PtSn₃S₇Se [Cm], N substitutional on S (N_S) (site 4 of 5), 1 in 14 by DFT-r2SCAN → lattice parameter a 12.47 Å, cell length b 7.452 Å, c 7.197 Å, doped-site bond distance d_avg, averaged over the 3 nearest neighbours 2.159 Å, change in cell volume per atom -1.721 %
CaLa2O4 [Fd-3m], P substituting for O, 1 in 16 by DFT-r2SCAN → net spin magnetisation per cell 1 Bohr magnetons, maximum atom-resolved spin moment 0.612 Bohr magnetons